formula, space group, method, mean Sn–neighbor distance (6 nearest neighbors) [Å], mean Cd–neighbor distance (6 nearest neighbors) [Å]
PbCdSn3Te5, Cm, r²SCAN, 3.183, 3.113